Cu [Fm-3m, No. 225], step along [1-12] on the (110) surface, 1 ML high, unreconstructed by r²SCAN+rVV10 on rescaled PBEsol geometries (remark: not checked against measurements; not resolved from the numerical error) → step-step repulsion strength A (energy per length A/w² at step spacing w) -22 meV Å